DFT results

compound	symmetry	system	functional	remark	result
Sc-doped wurtzite AlN with Sc on 25% of cation sites, confined to alternate (0001) planes	-	Al36Sc12N48 periodic cell, no epitaxial constraint, relaxed lattice, free of domain walls	r2SCAN+rVV10	-	clamped-ion e33 -0.52 C m⁻²; e33 (internal-strain contribution) 2.38 C m⁻²; clamped-ion elastic stiffness C33 391 GPa
surface reaction CoCl2(ads) + SiH3(ads) → CoCl(ads) + SiH3Cl(ads) on Co(0001)	-	-	harmonic transition-state theory on r2SCAN+rVV10//rev-vdW-DF2	the same calculation in rev-vdW-DF2 missed its lab check on barriers; no saddle was found on the path; a reactant or product has no intact minimum	log10 of the forward rate constant in s⁻¹ at 200 °C, per site at unit coverages -10.9; log10 of the forward rate constant in s⁻¹ at 300 °C, per site at unit coverages -6.2; log10 of the forward rate constant in s⁻¹ at 400 °C, per site at unit coverages -2.9
gallium nitride	P63mc, #186	substitutional S solute on the N site at the (0001) growth fault (I1), charge state +1	r²SCAN	-	Bader charge on S at the site closest to the fault plane -1.05 e; nearest-neighbour distance of S at the site closest to the fault plane 2.251 angstrom; sulfur Bader net charge away from the fault (bulk-like site) -1.06 e; dNN(S) far from the fault 2.25 angstrom
3R-MoS2	R3m	Cl on S's site, on the 3a site with 3 Mo neighbours at a mean 2.40 Å	DD-RSH-CAM	a charge may not be stable; this method missed its lab check	minimum stable charge q_min -1 e